Calculated properties

[one-shot HSE06 on r2SCAN+rVV10 orbitals and geometries] a free-standing (10-11) film of 6 cation layers cut from hexagonal (P-3m1) La2O3, indexed on a 3.9 × 3.9 × 6.1 Å cell, 2×1 cell, with 3 H2O taken up on each face per 55 Å² cell (remark: not checked against measurements): energy with respect to hexagonal bulk (P-3m1) and isolated H₂O molecules at 0 K = -117.1 meV per cation
[ωB97M-V/C-PCM//B3LYP-D4] aqueous Sn(OH)-OSnOH + HF + H₃O⁺ reaction (Sn–O cleavage, SnO cluster model), 3 further explicit waters, etchant at 1 mol/L, its parts already together, a path on which the metal first binds the new group (remark: this method missed its lab check; rough, as its top isn't a saddle; the metal has fewer neighbors than in many solids, so may react far more easily than its film; the metal may hold too few waters; ωB97M-V's barriers on metals are below measured ones; forms with a further bridge, which can be much lower, were left out): maximum Gibbs energy rise from the reactants or any minimum to a later transition state at 25 °C = 39.1 kJ/mol, log10 of the reaction rate per bond in 1/s from the Eyring equation at 25 °C with the preassociated etchant complex at 1 M = 5.9